According to r2SCAN + SOC, electron carriers in YScO$_{2}$Te (P2$_{1}$/m, monoclinic) has a Seebeck coefficient S at T = 300 K and doping concentration 1e+18 cm⁻³ of -519 uV/K, a Seebeck coefficient S at T = 300 K and doping concentration 1e+19 cm⁻³ of -322 uV/K, a Seebeck coefficient S at T = 300 K and doping concentration 1e+20 cm⁻³ of -143 uV/K and a Seebeck coefficient S at T = 300 K and doping concentration 1e+21 cm⁻³ of -49 uV/K.
At the r2SCAN + SOC level, valence-band holes in BeZnSn$_{2}$As$_{4}$ (I$\bar{4}$, tetragonal) (remark: The undoped crystal's own electrons and holes change the coefficient by 10 μV/K or more up to 10¹⁸ per cm³ at 900 K, and the second set's often at heavier doping and lower temperature too. Those values hang on the gap, and on giving electrons and holes the same relaxation time. r2SCAN usually makes a gap too narrow. HSE06 gives these bands a gap of 1.09 eV) shows a Seebeck coefficient S at T = 300 K and doping concentration 1e+18 cm⁻³ of 398 uV/K, a Seebeck coefficient S at T = 300 K and doping concentration 1e+19 cm⁻³ of 227 uV/K, a Seebeck coefficient S at T = 300 K and doping concentration 1e+20 cm⁻³ of 98 uV/K and a Seebeck coefficient S at T = 300 K and doping concentration 1e+21 cm⁻³ of 38 uV/K.
At the r2SCAN + SOC level, electrons in RbCuO (I4/mmm) shows a Seebeck coefficient S at T = 300 K and doping concentration 1e+18 cm⁻³ of -450 uV/K, a Seebeck coefficient S at T = 300 K and doping concentration 1e+19 cm⁻³ of -259 uV/K, a Seebeck coefficient S at T = 300 K and doping concentration 1e+20 cm⁻³ of -108 uV/K and a Seebeck coefficient S at T = 300 K and doping concentration 1e+21 cm⁻³ of -30 uV/K.
According to r2SCAN + SOC, electron carriers in MgAl$_{2}$SiN$_{4}$ (I$\bar{4}$2m, tetragonal) has a Seebeck coefficient S at T = 300 K and doping concentration 1e+18 cm⁻³ of -376 uV/K, a Seebeck coefficient S at T = 300 K and doping concentration 1e+19 cm⁻³ of -188 uV/K and a Seebeck coefficient S at T = 300 K and doping concentration 1e+20 cm⁻³ of -56 uV/K.